Calculated properties

- rock-salt MgO, complex formed by a Li dopant on a Mg site and an O-site vacancy, charge -1, atom: Li with 5 O at 2.08 to 2.17 Å, part of the defect: PBEsol ΔSCF on r2SCAN geometries (remark: such values missed their lab check, which had only other elements) core-level Li 1s binding-energy shift (relative to Li on Mg's site at charge -1) -0.30 eV
- beta-Ga2O3, complex formed by a Li dopant on a Ga site and the H interstitial, charge -1, on the Ga site with 4 O at 1.84 to 1.87 Å, atom: Li with 4 O at 1.82 to 2.05 Å, part of the defect: HSE06 ΔSCF on r2SCAN geometries (remark: such values missed their lab check, which had only other elements) core-level Li 1s binding-energy shift (relative to Li on Ga's site at charge -2) -0.14 eV